We ran r2SCAN + transition-state theory on interstitial H in amorphous InGaZnO4 (cooled at 270 K/ps) (mean over samples) (remark: a learned potential made the glass; the activation energy is too high, to judge by measurements) and found that its activation energy of diffusion for the defect in the +1 charge state, 100–400 °C is 1.27 eV.